Calculated properties

monoclinic Al6CON4 (P21, no. 4) was studied in r²SCAN, where its density equals 3.20 g/cm³, its energy above competing phases equals 32 meV/atom and its cohesive energy equals 5.82 eV/atom.

monoclinic Bi8Gd4Li2O19 (C2, no. 5) was studied in HSE, where its theoretical band gap equals 3.1 eV.